Computed values

r2SCAN gives LaSc3Si3 (R3c) a formation enthalpy of -0.69 eV/atom. PBEsol predicts that CoPd5Ti2 (Cmcm, no. 63) has a formation enthalpy of -0.57 eV/atom. r2SCAN gives MnScTi2 (F-43m, no. 216) a D_calc of 4.39 g/cc, an energy above the lowest-energy combination of other phases of 24 meV per atom, an E_coh of 4.19 eV/atom and a N(EF) of 0.53 per eV per atom. r2SCAN+U predicts that In2Ni2O5 (C2/c, no. 15) has a D_calc of 6.82 g/cc and an energy above the lowest-energy combination of other phases of 114 meV per atom. AFQMC on cohesion (against r2SCAN) predicts that Al2CuN4P (Pmn21, no. 31) has an auxiliary-field quantum Monte Carlo correction to the cohesive energy of 0.02 eV/atom. r2SCAN gives B6LiMoNbV (Pnma, no. 62) a formation enthalpy of -0.57 eV/atom. r2SCAN predicts that the (0001) surface of Co3Si5 (R-3m, no. 166) (treated as non-magnetic) has an E_surf of 1.73 J/m^2. r2SCAN gives Au4La2O2Ti (Cmce, no. 64) (treated as non-magnetic) a D_calc of 10.52 g/cc, an E_coh of 5.16 eV/atom and a N(EF) of 0.589 per eV per atom. r2SCAN gives Ge2N4Zr (Pm, no. 6) an atomic volume of 12.6 Å3/atom. r2SCAN+U+rVV10 predicts that GeMnO6Te (P42nm, no. 102) has an atomic volume of 10.7 Å3/atom. r2SCAN+DMFT at 600 K with a fixed double counting, paramagnetic gives MnRu (Pm-3m) (double counting: fixed, bands: r2scan, kelvin: 600) a DMFT spectral gap in the paramagnetic state of 0.0 eV, a largest long-time local moment (z component, paramagnetic DMFT) of 3.00 μ_B and a maximum root-mean-square z component of the instantaneous local moment in DMFT of 3.32 μ_B. r2SCAN predicts that B3Fe5 (I4/mcm, no. 140) has a shear modulus μ of 150 GPa and an elastic modulus (E) of 369 GPa.